{"formula": "C8H7O2RbTe", "sg": "P21/c, No. 14", "xc": "r2SCAN+rVV10", "mean electron mass [m_e]": 7.20}
{"formula": "calcium tungsten nitride Ca2WN3", "sg": "P-1, No. 2", "xc": "r²SCAN", "mean electron mass [m_e]": 0.88}
{"formula": "C18H28CoN14O2S2", "sg": "P-1, No. 2", "xc": "r2SCAN+rVV10", "mean electron mass [m_e]": 30.00}
{"formula": "MnNpSe4", "sg": "P2/m", "xc": "r2SCAN+rVV10", "mean electron mass [m_e]": 0.56}
{"formula": "sodium copper palladium fluoride Na2CuPdF8", "sg": "Cmmm, No. 65", "xc": "r²SCAN", "mean electron mass [m_e]": 5.70}
{"formula": "rubidium lithium gallium bromide Rb2LiGaBr6", "sg": "Fm-3m, No. 225", "xc": "r2SCAN+rVV10", "mean electron mass [m_e]": 0.38}
{"formula": "francium manganese bromide Fr3Mn2Br7", "sg": "I4/mmm, No. 139", "xc": "r2SCAN+U+rVV10", "mean electron mass [m_e]": 0.39}
{"formula": "C18H10F4", "sg": "P-1, No. 2", "xc": "r2SCAN+rVV10", "mean electron mass [m_e]": 4.00}